{"formula": "ferroelectric orthorhombic hafnium oxide", "case": "complex of nitrogen replacing oxygen and nitrogen replacing oxygen, charge +1, spin 1/2, on the O site with 3 Hf at a mean 2.10 Å and the O site with 3 Hf at a mean 2.10 Å, about C1 symmetry, nucleus: N with 1 N at 1.37 Å and 2 Hf at 2.05 to 2.16 Å, part of the defect and with the most spin", "xc": "DFT-HSE06", "remark": "the electron may be partly the host's own", "smallest-magnitude principal value of the ¹⁴N hyperfine tensor [MHz]": -7.15, "¹⁴N HFC principal value Aii (second largest in magnitude) [MHz]": -8.61, "¹⁴N HFC tensor principal value of greatest magnitude [MHz]": 78.2, "core spin-polarisation contribution to the ¹⁴N Fermi contact term [MHz]": -28.7}
{"formula": "the reaction Pt(CH3)* → Pt* + CH3* on Pt(111)", "xc": "harmonic transition-state theory on RPBE//rev-vdW-DF2", "remark": "the barrier may be far too high, as the top wasn't joined to the reactant; no saddle, as the path falls straight to the products", "log10 of the forward rate constant in s⁻¹ at 200 °C": 3.3, "log10 of the forward rate constant in s⁻¹ at 300 °C": 4.8, "log10 of the forward rate constant in s⁻¹ at 400 °C": 5.9, "log10 of the reverse rate coefficient in s⁻¹ per surface site at 300 °C, for unit coverages of the reacting species": 8.5}
{"formula": "SiO₂/GaN (polar faces)", "case": "added Si atom (bonded to 3 N at 1.88 to 1.93 Å; 0.6 Å into the GaN from the interface at the Ga face (0001) of GaN) at a Ga dangling bond (backed by three N) with Si in place of the Ga (charge 0; 0.6 Å into the GaN from the interface at the Ga face (0001) of GaN) in a stack", "xc": "r2SCAN ΔSCF on HSE06 geometries", "remark": "atoms' shifts narrowly missed their lab check; one small model of the interface; the frozen core made Si's shifts 12% too large in test molecules; includes this model's interface dipole", "Si 2p chemical shift from the average binding energy in the bulk-like region of the amorphous SiO₂ in the absence of the defect [eV]": -2.56}
{"formula": "cubic GaP (gallium phosphide)", "sg": "F4̄3m", "case": "recoiling Ga atom, bonded to 4 P, 144-atom cell at 0 K, kicked about 3° off [111], 3° from pointing at a bonded neighbour, on a line that passes 0.1 Å from the P atom 2.4 Å ahead, one trajectory after a recoil of 14.3 eV", "xc": "r2SCAN molecular dynamics", "excess potential energy over the defect-free crystal at t = 58.6 fs [eV]": 10.52, "excess potential energy over the defect-free crystal at t = 86.92 fs [eV]": 10.78, "excess potential energy over the defect-free crystal at t = 131.08 fs [eV]": 12.16, "excess potential energy over the defect-free crystal at t = 193.7 fs [eV]": 10.81, "excess potential energy over the defect-free crystal at t = 292.82 fs [eV]": 10.15, "excess potential energy over the defect-free crystal at t = 433.69 fs [eV]": 10.05}